{"compound": "C6H10ClN3", "space_group": "C2/c", "method": "r²SCAN+rVV10", "mean Bader basin volume (C) [Å³]": 8.6, "mean Bader basin volume (H) [Å³]": 5.3, "mean Bader basin volume (N) [Å³]": 15.3, "mean Bader basin volume (Cl) [Å³]": 35.6}